DFT results

| Crystal | Space group | Case | Theory | Result |
|---|---|---|---|---|
| Rb3PS4 | Pnma | T = 300 K | r2SCAN+rVV10 | cubic forces at classical thermal displacements percent of harmonic 21; four phonon percent of heat carrying phonons scattering 23; tunnelling percent of conductivity 44 |
| Ca2TaN3 | Cmc21 | T = 300 K | r²SCAN | frequency below which heat is carried in 100 nm grains (50%) 87 cm-1; frequency below which heat is carried in 100 nm grains (90%) 214 cm-1 |